{"compound": "isolated F atom on a single MoTe₂ layer", "method": "r²SCAN+rVV10", "remark": "not checked against measurements", "energy change on adsorbing an isolated atom on the surface (negative if bound) [eV]": -2.233}
{"compound": "one adsorbed Y atom on the bare (100) surface of MgO", "method": "PBEsol", "remark": "the same calculation in r2SCAN+rVV10 missed its lab check on metal adatoms", "energy change on adsorbing an isolated atom on the surface (negative if bound) [eV]": -1.920}
{"compound": "a single In adatom on Ag(100)", "method": "PBEsol", "remark": "the same calculation in r2SCAN+rVV10 missed its lab check on metal adatoms", "energy change on adsorbing an isolated atom on the surface (negative if bound) [eV]": -2.846}
{"compound": "individual W adatom on Rh(111) in the presence of 0.25 ML of coadsorbed C", "method": "r²SCAN+rVV10", "remark": "this method missed its lab check on metal adatoms; the adatom is metastable, as it's lower once it enters or rearranges the surface; the program warned about an electronic state; the slab's magnetism may be an artefact; the added element's arrangement is assumed", "energy change on adsorbing an isolated atom on the surface (negative if bound) [eV]": -7.851}
{"compound": "Co adatom on pseudomorphic 2 ML Re/Ru(0001)", "method": "r²SCAN+rVV10", "remark": "this method missed its lab check on metal adatoms; the added element's arrangement is assumed", "energy change on adsorbing an isolated atom on the surface (negative if bound) [eV]": -4.068}
{"compound": "individual Au atom on the (211) surface of W", "method": "RPBE", "remark": "the same calculation in r2SCAN+rVV10 missed its lab check on metal adatoms", "energy change on adsorbing an isolated atom on the surface (negative if bound) [eV]": -3.395}
{"compound": "Co monomer on Ta(110) with a quarter of the first-layer atoms replaced by Cu", "method": "r²SCAN+rVV10", "remark": "this method missed its lab check on metal adatoms; the adatom is metastable, as it's lower once it enters or rearranges the surface; functionals disagree on its spin; the added element's arrangement is assumed", "energy change on adsorbing an isolated atom on the surface (negative if bound) [eV]": -4.460}
{"compound": "lone yttrium adatom on otherwise adsorbate-free β-Si₃N₄(0001)", "method": "r²SCAN+rVV10", "remark": "this method missed its lab check on metal adatoms; the adatom is metastable, as it's lower once it enters or rearranges the surface; the surface is metastable, as it has a lower form", "energy change on adsorbing an isolated atom on the surface (negative if bound) [eV]": -7.765}
{"compound": "Co monomer on Cu(111) with a quarter of the first-layer atoms replaced by Pb", "method": "r²SCAN+rVV10", "remark": "this method missed its lab check on metal adatoms; the added element's arrangement is assumed", "energy change on adsorbing an isolated atom on the surface (negative if bound) [eV]": -3.293}
{"compound": "isolated Cr atom on a single WSe₂ layer", "method": "HSE06+D3(BJ)//r²SCAN+rVV10", "remark": "the same calculation in r2SCAN+rVV10 missed its lab check on metal adatoms", "energy change on adsorbing an isolated atom on the surface (negative if bound) [eV]": -0.951}
{"compound": "individual Co atom on the (100) surface of Pt", "method": "PBEsol", "remark": "the same calculation in r2SCAN+rVV10 missed its lab check on metal adatoms", "energy change on adsorbing an isolated atom on the surface (negative if bound) [eV]": -5.435}
{"compound": "isolated H atom adsorbed on bare α-SiO₂(0001) terminated by Si–O–Si siloxane bridges", "method": "PBEsol", "remark": "not checked against measurements", "energy change on adsorbing an isolated atom on the surface (negative if bound) [eV]": -0.004}
{"compound": "single Ti atom adsorbed on Mo(110) at a biaxial strain of −1.5%", "method": "r²SCAN+rVV10", "remark": "this method missed its lab check on metal adatoms", "energy change on adsorbing an isolated atom on the surface (negative if bound) [eV]": -4.838}
{"compound": "a single Mg adatom on monolayer 1T-ZrS2", "method": "rev-vdW-DF2", "remark": "the same calculation in r2SCAN+rVV10 missed its lab check on metal adatoms", "energy change on adsorbing an isolated atom on the surface (negative if bound) [eV]": -1.801}
{"compound": "isolated Al atom adsorbed on the clean α-Al₂O₃(0001) surface", "method": "HSE06+D3(BJ)//r²SCAN+rVV10", "remark": "the same calculation in r2SCAN+rVV10 missed its lab check on metal adatoms", "energy change on adsorbing an isolated atom on the surface (negative if bound) [eV]": -2.714}
{"compound": "one Ir adatom on strained Al(111) (ε_xx = ε_yy = +3%)", "method": "r²SCAN+rVV10", "remark": "this method missed its lab check on metal adatoms; the adatom is metastable, as it's lower once it enters or rearranges the surface; it's partly embedded in the top layer", "energy change on adsorbing an isolated atom on the surface (negative if bound) [eV]": -7.325}